According to DFT-r2SCAN, Zr3TiCo4Ge4 (space group Pm) has a D(E) averaged from about 0.4 eV below to about 0.4 eV above E_F of 0.687 states/eV per atom. According to DFT (LDA), EuLaPd2As2 (space group P-3m1) has a net magnetic moment μ of 1.1 μB per atom. At the BEEF-vdW level, monoclinic ScPb2TaO6 (space group P21/c) (at 6 GPa) (remark: doubtful: it includes the strain energy of another functional's geometry) shows a relative enthalpy ΔH vs. the Fm-3m polymorph of -17.38 meV atom⁻¹. At the LAK level, orthorhombic Ti3FeO6 (space group Cmc21) (remark: doubtful: the gap is so narrow that the bands may be inverted) shows a CBM effective mass of 4.86 mₑ. At the DFT-PBEsol level, Fe3Co2 (space group C2/c) shows a D(E) averaged from about 0.2 eV below to about 0.2 eV above E_F of 1.538 states/eV per atom, a polycrystalline shear modulus in the Voigt-Reuss-Hill approximation of 166.1 GPa, a VRH Young's modulus of 423.2 GPa, a VRH Poisson's ratio of 0.274, a longitudinal acoustic velocity (polycrystalline average) of 7.440 km s⁻¹ and a v_t (polycrystal) of 4.152 km s⁻¹. According to rev-vdW-DF2, Ta2Sn3S6Se4 (space group P3m1) (at 0.5 GPa) has a D(E) averaged from about 0.4 eV below to about 0.4 eV above E_F of 0.285 states/eV per atom. According to PET-OMat-S (machine-learned potential), cubic Fe6Al2O (space group Fm-3m) has a lowest optical-branch frequency at the BZ center (negative for an imaginary mode) of 49.86 cm^-1. At the DFT-HSE06 level, orthorhombic PdSiS (space group Pca21) shows a calculated energy gap of 0.9 eV. At the DFT-PBEsol level, monoclinic ordered FeCoSi0.25Ge0.75 (space group Cm) shows a volumetric mass density of 8.694 g/cc, an average nearest-neighbor distance of 2.357 Å, an a-axis lattice constant of 9.813 Å, a unit cell dimension b of 7.650 Å, a lattice parameter c of 8.690 Å and a ∠(a, c) of the conventional cell of 124.3 degrees. At the r2SCAN+D3(BJ) level, HfZr2TaSe8 (space group P2/m) shows a formation energy from the elements of -1.4 eV per atom. According to DFT-r2SCAN, TiNiGe (space group P-62m) (at 10 GPa) has a mean atomic volume of 13 Å³ per atom. According to DFT-PBEsol, tetragonal Ti3Co5Al2 (space group P4/mmm) (-1.2% biaxial strain in the (001) plane) has a strain along the (001) plane normal of 1.334 %. At the DFT-r2SCAN level, tetragonal La5AuS8 (space group I-4) shows a harmonic average of the effective mass of holes over crystal directions of 0.967 mₑ. At the optPBE-vdW level, orthorhombic Ru3Ga2B2 (space group Cmmm) shows a D(E) averaged from about 0.2 eV below to about 0.2 eV above E_F of 0.457 states/eV per atom. At the DFT-r2SCAN level, monoclinic ordered W0.5Mo0.5PAs (space group Cm) (+0.75% biaxial strain in the (010) plane) shows an a-axis lattice constant of 11.59 Å, a unit cell dimension b of 3.200 Å, a lattice parameter c of 5.184 Å, a volumetric mass density of 8.493 g/cc, an average nearest-neighbor distance of 2.363 Å and a min. As–1NN distance of 2.301 Å. At the DFT-PBEsol level, monoclinic ScLu5N6 (space group C2/m) shows a volumetric mass density of 10.95 g/cc, an average nearest-neighbor distance of 2.314 Å, an a-axis lattice constant of 5.714 Å, a unit cell dimension b of 9.897 Å, a lattice parameter c of 5.713 Å and a ∠(a, c) of the conventional cell of 109.5 degrees.